crystal	space group	theory	computed band gap [eV]
rhombohedral N9Sb	No. 148	r2SCAN+rVV10	3.05